DFT results

We ran SG4 on Sc5Cu4Al in No. 123 (uniaxial strain ∥ [100]: +3%) and found that its volume per atom is 17.3 Å3/atom. When In2B6N5P3 in No. 156 is calculated with DFT-HSE06 (remark: doubtful: it includes the strain energy of another functional's geometry), the enthalpy of formation is -0.02 eV atom⁻¹.